Calculated properties

| formula | space group | functional | remark | ΔH$_f$ [eV atom⁻¹] | lab value |
|---|---|---|---|---|---|
| manganese iron nickel boride Mn$_4$FeNiB$_4$ | C2/m | WC | doubtful: it includes the strain energy of another functional's geometry | -0.34 | - |
| scandium yttrium nitride Sc$_4$YN$_5$ | C2/m | PET-MAD-S 1.6 (machine-learned potential) | - | -2.14 | - |
| Ag$_2$SiTeO$_6$ | R3 | MACE-MPA-0 (machine-learned potential) | - | -1.33 | - |
| GeGa$_2$Te$_4$ | I$\bar{4}$m2 | PBE | - | -0.06 | - |
| BaPbH6 | R-3m | SCAN | doubtful: it includes the strain energy of another functional's geometry | 0.14 | - |
| cesium bismuth zirconium oxide CsBiZr$_2$O$_6$ | P4/mmm | SevenNet-l3i5 (machine-learned potential) | - | -2.40 | - |
| intermetallic LuCu$_4$Al$_8$ | I4/mmm | rSCAN | doubtful: it includes the strain energy of another functional's geometry | -0.32 | - |
| PbGe4Se3Te2 | R3m | PBEsol | - | -0.22 | - |
| intermetallic MnNi$_2$Zn | Pmmm | PBE | - | -0.15 | - |
| intermetallic Mn$_2$CoNi | P4/mmm | r2SCAN | doubtful: it includes the strain energy of another functional's geometry | -0.26 | - |
| AlSb2AsTe5 | P3m1 | rev-vdW-DF2 | - | -0.09 | - |
| barium antimonide Ba$_4$Sb$_3$ | I$\bar{4}$3d | r2SCAN | - | -1.27 | - |
| copper cadmium oxide Cu$_2$CdO$_4$ | R3m | PBEsol | doubtful: it includes the strain energy of another functional's geometry | -0.50 | - |
| lead cadmium telluride PbCd$_3$Te$_4$ | R3m | PBEsol | - | -0.29 | - |
| indium copper oxide InCu$_3$O$_2$ | Cmme | r2SCAN | - | -0.48 | - |
| W6AlSiC4 | P-6m2 | PET-OMat-S (machine-learned potential) | - | 0.10 | - |
| In$_6$PAs$_5$ | Pm | MACE-MPA-0 (machine-learned potential) | - | -0.24 | - |
| InCuH$_2$O$_2$ | C2 | WC | doubtful: it includes the strain energy of another functional's geometry | -0.67 | - |
| Pb$_8$S$_2$Se$_5$Te | Pm | LDA | doubtful: it includes the strain energy of another functional's geometry | -0.49 | - |
| PtPb$_4$C$_4$Sn | P3m1 | PET-OMat-S (machine-learned potential) | - | 1.11 | - |
| baddeleyite-type TiO$_2$ | - | vdW-DF-cx | - | -3.32 | TiO2 (phase not stated): formation enthalpy = -939.7 kJ/mol (298.15 K) |
| Tl2Zn3N2Te | P6/mmm | MACE-MPA-0 (machine-learned potential) | - | 0.12 | - |
| magnesium cadmium zinc selenide MgCd$_2$Zn$_2$Se$_5$ | C2/m | MACE-MPA-0 (machine-learned potential) | - | -0.59 | - |
| Na$_2$NbSbO$_6$ | R$\bar{3}$ | AM05 | doubtful: it includes the strain energy of another functional's geometry | -1.96 | - |
| gallium aluminum phosphide GaAl$_4$P$_5$ | R3m | PET-OMat-S (machine-learned potential) | - | -0.59 | - |
| K$_2$Ge$_2$CS | P3m1 | PBEsol | doubtful: it includes the strain energy of another functional's geometry | 0.18 | - |
| hafnium tin platinum telluride Hf$_2$Sn$_2$PtTe$_{10}$ | P3m1 | rev-vdW-DF2 | - | -0.42 | - |
| InGa3N4 | P3m1 | SevenNet-l3i5 (machine-learned potential) | - | -0.31 | - |
| lithium vanadium telluride Li$_2$VTe$_2$ | P$\bar{4}$m2 | WC | doubtful: it includes the strain energy of another functional's geometry | -0.47 | - |
| Sn$_3$S$_2$Se | I4/mmm | PBEsol | - | -0.45 | - |
| tantalum molybdenum nitride TaMoN | P3m1 | r2SCAN | doubtful: it includes the strain energy of another functional's geometry | -0.51 | - |
| GeSiC$_2$ | P$\bar{4}$m2 | MACE-MPA-0 (machine-learned potential) | - | 0.06 | - |